Task: estimate the RS-DDH result for cristobalite-type boron arsenate in #82 ((110) biaxial strain, ε = +2.4%).
Answer: calculated smallest direct gap 8.576 eV

Task: estimate the HSE06 result for tetragonal Y2SbTe in #123 (at the lattice parameters of In2SbTe) (remark: without LO-TO splitting).
Answer: highest zone-center phonon 184 cm⁻¹

Q: What does HSE06+D3(BJ) give for monoclinic HfTe2S in #11?
A: The calculated band gap is 0.00 eV.

Task: estimate the SevenNet-l3i5 (machine-learned potential) result for triclinic Ta4HfNb3C4 in #1.
Answer: transverse speed of sound in a polycrystal 2.722 km/s and elastic Debye temperature 373.2 K